Computed values

## TiN(100) with each replaced N exchanged for 2 O, 11.2 per nm², starting from the bare surface, recoil ejection of Ti from the surface, Ti atom 0.44 Å below the topmost atom, with 5 Ti-O bonds to the surface, 11.6 eV recoil along the outward surface normal, 0.71 nm² cell, 0 K, single trajectory
r²SCAN molecular dynamics results
ΔE_pot at 8.05 fs: 1.29 eV
ΔE_pot at 16.75 fs: 2.67 eV
ΔE_pot at 24.8 fs: 3.98 eV
ΔE_pot at 36.21 fs: 6.00 eV
ΔE_pot at 50.79 fs: 6.90 eV
ΔE_pot at 67.63 fs: 8.12 eV

## (2×1)-O phase on Mo(110), with half a monolayer of O in threefold hollow sites, one impact of a neutral 15 eV Ar atom, normal incidence, aimed 0.1 Å from the highest atom (O), path passing 0.10 Å from O 1.1 Å above the top and 1.65 Å from Mo at the top, slab at 0 K, depth below the host's highest atom (negative above)
r²SCAN molecular dynamics results
remark: one trajectory, not a mean
ΔE_pot at 1.3 fs: -0.02 eV
ΔE_pot at 8.9 fs: 0.11 eV
ΔE_pot at 16.7 fs: 1.52 eV
ΔE_pot at 25.7 fs: 6.28 eV
ΔE_pot at 27.9 fs: 6.95 eV
ΔE_pot at 55.3 fs: 5.31 eV